Simulation summary

tetragonal Hf₂Pd₉Ga [P4/mmm, No. 123]
functional: DFT (r2SCAN)
Ga 4p electron count per atom (filled states): 1.9
centre of gravity of the occupied Ga 4p states with respect to the Fermi energy: -3.85 eV